First-principles data

We ran r2SCAN+rVV10 on C12H7BrN2O2S in P-1 and found that its electron density of states mass is 7.0 m_e, its effective density of conduction states at 300 K is 4.7e+20 per cm³, its distance to the next conduction band is 0.13 eV, its hole mass is 13 m_e, its hole density of states mass is 11 m_e and its effective density of valence states at 300 K is 9e+20 per cm³. When SrLaCoFeO6 in Cm is calculated with r2SCAN+U, the electron density of states mass is 0.78 m_e, the effective density of conduction states at 300 K is 1.7e+19 per cm³, the distance to the next conduction band of its spin is 1.89 eV, the distance to the conduction bottom of the other spin is 0.74 eV, the hole mass is 0.47 m_e and the hole density of states mass is 1.7 m_e. When Li4HfRuO6 in C2 is calculated with r²SCAN, the electron density of states mass is 4.6 m_e, the effective density of conduction states at 300 K is 2.5e+20 per cm³, the distance to the next conduction band of its spin is 0.12 eV, the hole mass is 5.8 m_e, the hole density of states mass is 7.5 m_e and the effective density of valence states at 300 K is 5.2e+20 per cm³. We ran r2SCAN+U on SrNi2Fe(PO4)3 in Imma and found that its electron density of states mass is 20 m_e, its effective density of conduction states at 300 K is 2.2e+21 per cm³, its distance to the next conduction band of its spin is 0.00 eV, its hole mass is 6.9 m_e, its hole density of states mass is 5.3 m_e and its effective density of valence states at 300 K is 3.1e+20 per cm³. When C11H12ClN3S2 in P-1 is calculated with r2SCAN+rVV10, the electron density of states mass is 6.6 m_e, the effective density of conduction states at 300 K is 4.2e+20 per cm³, the distance to the next conduction band is 0.08 eV, the hole mass is 2.6 m_e, the hole density of states mass is 4.3 m_e and the effective density of valence states at 300 K is 2.2e+20 per cm³. We ran r2SCAN+U on ZnFeGe2O6 in C2/c and found that its electron density of states mass is 0.33 m_e, its effective density of conduction states at 300 K is 4.8e+18 per cm³, its distance to the next conduction band of its spin is 1.78 eV, its hole mass is 14 m_e, its hole density of states mass is 12 m_e and its effective density of valence states at 300 K is 1e+21 per cm³. We ran r2SCAN+rVV10 on C4H14Cl2N2O6Zn in C2/c and found that its electron density of states mass is 4.7 m_e, its effective density of conduction states at 300 K is 2.5e+20 per cm³, its distance to the next conduction band is 0.06 eV, its hole mass is 10 m_e, its hole density of states mass is 12 m_e and its effective density of valence states at 300 K is 1e+21 per cm³. We ran r2SCAN+rVV10 on TaBr2F2 in Immm and found that its electron density of states mass is 5.3 m_e, its effective density of conduction states at 300 K is 3e+20 per cm³, its distance to the next conduction band is 0.34 eV, its hole mass is 4.5 m_e, its hole density of states mass is 10 m_e and its effective density of valence states at 300 K is 8.1e+20 per cm³. When Bi3FeO7 in P2_1 is calculated with r2SCAN+U, the electron density of states mass is 2.2 m_e, the effective density of conduction states at 300 K is 8.5e+19 per cm³, the distance to the next conduction band of its spin is 0.38 eV, the hole mass is 1.5 m_e, the hole density of states mass is 1.9 m_e and the effective density of valence states at 300 K is 6.6e+19 per cm³. When AcGaO3 in Pm-3m is calculated with r²SCAN, the electron density of states mass is 0.28 m_e, the effective density of conduction states at 300 K is 3.7e+18 per cm³, the distance to the next conduction band is 0.65 eV, the hole mass is 1.3 m_e, the hole density of states mass is 13 m_e and the effective density of valence states at 300 K is 1.2e+21 per cm³. When C8H14O2N2 in P-1 is calculated with r2SCAN+rVV10, the electron density of states mass is 7.2 m_e, the effective density of conduction states at 300 K is 4.8e+20 per cm³, the distance to the next conduction band is 0.41 eV, the hole mass is 1.6 m_e, the hole density of states mass is 4.9 m_e and the effective density of valence states at 300 K is 2.7e+20 per cm³. We ran r2SCAN+rVV10 on BaCaAg2As2 in P-3m1 and found that its electron density of states mass is 0.42 m_e, its effective density of conduction states at 300 K is 6.9e+18 per cm³, its distance to the next conduction band is 0.41 eV, its hole mass is 0.17 m_e, its hole density of states mass is 0.33 m_e and its effective density of valence states at 300 K is 4.8e+18 per cm³.